OFR2 run on cubic tantalum(IV) telluride [Pa-3, cubic] (remark: doubtful: it includes the strain energy of another functional's geometry) finished: heat of formation = 0.01 eV/atom
MACE-MPA-0 (machine-learned potential) run on orthorhombic MnPt2 [Pnma, orthorhombic] finished: heat of formation = -0.38 eV/atom
PET-OMat-S+D3(BJ) (machine-learned potential) run on rhombohedral In2PAs [R-3m, rhombohedral] finished: heat of formation = -0.07 eV/atom
r²SCAN run on monoclinic NbWRu2Ni4Si10 [C2, monoclinic] finished: heat of formation = -0.31 eV/atom
AM05 run on triclinic CoRh3As4P4 [P1, triclinic] (remark: doubtful: it includes the strain energy of another functional's geometry) finished: heat of formation = -0.58 eV/atom
optPBE-vdW run on monoclinic BNT [C2/m, monoclinic] finished: heat of formation = -2.61 eV/atom
WC run on rhombohedral Cd2Hg2Se3Te [R3m, rhombohedral] (remark: doubtful: it includes the strain energy of another functional's geometry) finished: heat of formation = -0.34 eV/atom
r²SCAN run on tetragonal Cu8Ga [I4/mmm, tetragonal] finished: heat of formation = -0.04 eV/atom
HSE run on tetragonal MgCdRh8Zn4Ge2 [I4/mmm, tetragonal] finished: heat of formation = -0.66 eV/atom
r²SCAN run on tetragonal ScPb2TaO6 [P4/mcc, tetragonal] finished: heat of formation = -2.60 eV/atom
MS-B86bl run on tetragonal Ti2FeAuCo2Al2 [P-4m2, tetragonal] (remark: not the ground state; doubtful) finished: heat of formation = -0.59 eV/atom
LDA run on tetragonal Nb5MnRh4 [P4/mmm, tetragonal] (remark: doubtful: it includes the strain energy of another functional's geometry) finished: heat of formation = -0.32 eV/atom
MACE-MPA-0 (machine-learned potential) run on cubic Ir2ZnAl [Pm-3m, cubic] finished: heat of formation = -0.59 eV/atom
r²SCAN run on tetragonal In2GaP2As [I4mm, tetragonal] finished: heat of formation = -0.03 eV/atom
HSE run on cubic Mo6RhPd [Pm-3, cubic] finished: heat of formation = 0.10 eV/atom
r²SCAN run on cubic TiRhCoCd [F-43m, cubic] (remark: doubtful: it includes the strain energy of another functional's geometry) finished: heat of formation = -0.25 eV/atom
rev-vdW-DF2 run on monoclinic W2SnS5Te [Cm, monoclinic] finished: heat of formation = -0.50 eV/atom
GGA-PBEsol run on monoclinic AlNi7 [P2/m, monoclinic] finished: heat of formation = -0.17 eV/atom
LDA run on rhombohedral NbBi6O12 [R-3, rhombohedral] (remark: doubtful: it includes the strain energy of another functional's geometry) finished: heat of formation = -1.69 eV/atom
GGA-PBEsol run on orthorhombic TiFe6Ge6 [Immm, orthorhombic] finished: heat of formation = -0.29 eV/atom
SevenNet-l3i5 (machine-learned potential) run on rhombohedral In7P4As3 [R3m, rhombohedral], R3m order with 14% unlike pairs finished: heat of formation = -0.22 eV/atom
PBEsol+D3(BJ) run on tetragonal CsNaBr2 [P4/nmm, tetragonal] finished: heat of formation = -2.05 eV/atom
r²SCAN run on Ti5Se4 [I4/m] finished: heat of formation = -1.19 eV/atom
RPA@r²SCAN run on orthorhombic ScSCl [Pmmn, orthorhombic] finished: heat of formation = -2.32 eV/atom
PET-OMat-S (machine-learned potential) run on trigonal AsS2 [P-3m1, trigonal] (remark: doubtful: it includes the strain energy of another functional's geometry) finished: heat of formation = 0.07 eV/atom
GGA-PBEsol run on orthorhombic Ag2InSbSe4 [Ama2, orthorhombic] finished: heat of formation = -0.17 eV/atom
GGA-PBEsol run on tetragonal Sc2FeIr2CoAl2 [P-4m2, tetragonal] finished: heat of formation = -0.68 eV/atom
GGA-PBEsol run on hexagonal lutetium monoselenide [P63/mmc, hexagonal] finished: heat of formation = -1.64 eV/atom
PET-OMat-S (machine-learned potential) run on monoclinic Li2SrGeS3Se [Cm, monoclinic] finished: heat of formation = -1.22 eV/atom
HSE run on tetragonal Nb3Fe2Au [P4/mmm, tetragonal] (remark: doubtful) finished: heat of formation = 0.09 eV/atom
r²SCAN run on HfZrGa2 [P21/c] finished: heat of formation = -0.67 eV/atom
r²SCAN+rVV10 run on trigonal WV3S2Se6 [P3m1, trigonal] finished: heat of formation = -0.85 eV/atom